DFT results

In2GeGa2Te5 [R3m]; DFT (LDA); density of states within about 0.2 eV of the Fermi energy: 0.398 states/eV per atom
NaTl3 [Pm-3m]; DFT-PBEsol; density of states within about 0.2 eV of the Fermi energy: 0.512 states/eV per atom; shear modulus (VRH average): 8.90 GPa; isotropic Young's modulus in the Voigt–Reuss–Hill (VRH) scheme: 24.32 GPa; elastic constant C11: 37.05 GPa; elastic constant C12: 26.91 GPa; elastic constant C44: 12.97 GPa
B1 ZrN; r2SCAN+rVV10; density of states within about 0.2 eV of the Fermi energy: 0.322 states/eV per atom; average Fermi velocity: 10.52 10⁵ m/s
Co5Pd [R32], -2% strain applied along the [1-100] axis; BLYP; density of states within about 0.2 eV of the Fermi energy: 0.883 states/eV per atom; spin polarisation of the electronic states near the Fermi level: -68.77 %; largest local magnetic moment (spin contribution): 1.666 Bohr magnetons